With rev-vdW-DF2//r²SCAN+rVV10, we obtain for the etch step (*NH)SiF2(CH3) + H2O(g) → *NH2 + SiF2(CH3)(OH)(g) (H2O breaking the last Si-N back bond) on α-cristobalite SiO2(101) with 4.9 single silanols per nm² (1.63 nm² cell) (remark: r2SCAN+rVV10 missed its lab check on barriers) an activation energy from the adsorbed state of 1.15 eV, an E(TS) − E(separated reactants) of 0.51 eV and a ΔE‡_rev (adsorbed products → TS) of 1.16 eV.